Simulation summary

1. InGaAs2, recoiling In atom, CuAu-ordered zinc blende structure, bonded to 4 As, 144-atom cell at 0 K, kicked about 3° off [-1-1-1], 67° from pointing at a bonded neighbour, on a line that passes 2.1 Å from the As atom 4.3 Å ahead: r2SCAN molecular dynamics (remark: not checked against measurements; may be off, as a trajectory didn't conserve energy well) threshold displacement energy (for any lasting damage) 8.69 eV, threshold displacement energy (for a Frenkel pair, not necessarily of the struck atom) 8.69 eV